Calculated properties

Within WC, W6MoTa (R-3m, #166) (1 + 1 superlattice) (remark: doubtful: it includes the strain energy of another functional's geometry) is found to have a formation energy of -0.06 eV/atom.
Within GGA-PBE, MoReW6 (P-4m2, #115) (1 + 1 superlattice) is found to have a formation energy of 0.10 eV/atom.
In2PAs (P-4m2, #115) was studied in PET-MAD-S 1.6 (machine-learned potential), where its formation energy equals -0.37 eV/atom.
NiPtCoFe (P4/mmm, #123) was studied in PET-OMat-S (machine-learned potential), where its formation energy equals -0.11 eV/atom.
Within GGA-PBE, lanthanum digermanide (P6/mmm, #191) (remark: doubtful: it includes the strain energy of another functional's geometry) is found to have a formation energy of -0.65 eV/atom.
Within GGA-PBEsol, LuCsSeS (P2_1/m, #11) (2 + 2 superlattice) is found to have a formation energy of -1.76 eV/atom.
AuPd (P-6m2, #187) was studied in LDA, where its formation energy equals -0.03 eV/atom.
Within PET-OMat-S (machine-learned potential), MnFeB2 (Pmn2_1, #31) is found to have a formation energy of -0.45 eV/atom.